First-principles data

According to DD-PBE0 on HSE06 geometries, interstitial C in diamond-cubic Ge (Fd-3m) (at the measured lattice, charge +1, spin 1/2, about C2v symmetry, nucleus: Ge with 4 Ge at 2.43 to 2.45 Å, 7.04 Å from the atom with the most spin, mean of 4 alike) (remark: the isotropic part lacks core polarization) has an isotropic ⁷³Ge hyperfine coupling a of -1.38 MHz and an axial ⁷³Ge hyperfine coupling b (A∥ = a + 2b) of -0.17 MHz.